First-principles data

SnWO5 [Pm], -1.6% biaxial strain in the (001) plane by SevenNet-l3i5 (machine-learned potential) → strain-induced change in total energy 7.576 meV per atom, average in-plane stress (tensile positive) -5.384 GPa
Al<sub>2</sub>NiRu [#123], -1% isotropic strain within the (110) plane by PET-MAD-S 1.6 (machine-learned potential) → strain-induced change in total energy 3.181 meV per atom, average in-plane stress (tensile positive) -4.140 GPa
Ge<sub>2</sub>SbAsTe<sub>5</sub> [#156], -0.8% strain applied along the [1-100] axis by rev-vdW-DF2 → strain-induced change in total energy 0.304 meV per atom, longitudinal stress in uniaxial tension (+) or compression (−) -0.608 GPa
Zn<sub>6</sub>S<sub>2</sub>Se<sub>3</sub>Te [#156], +1.5% [0001]/[1-100] shear strain by MACE-MPA-0 (machine-learned potential) → strain-induced change in total energy 0.327 meV per atom, τ 0.298 GPa
GaAl6P7 [Cm], -3% biaxial strain in the (010) plane by GFN1-xTB (tight binding) → strain-induced change in total energy 17.63 meV per atom, average in-plane stress (tensile positive) -4.501 GPa
SiGe [#8], -0.8% isotropic strain within the (010) plane by GFN1-xTB (tight binding) → strain-induced change in total energy 1.408 meV per atom, average in-plane stress (tensile positive) -1.229 GPa
cubic lanthanum aluminum oxide, -3% isotropic strain within the (110) plane by GGA-PBEsol → strain-induced change in total energy 30.49 meV per atom, average in-plane stress (tensile positive) -15.68 GPa
orthorhombic perovskite barium lead oxide, +0.8% isotropic strain within the (001) plane by GGA-PBEsol → strain-induced change in total energy 1.120 meV per atom, average in-plane stress (tensile positive) 1.380 GPa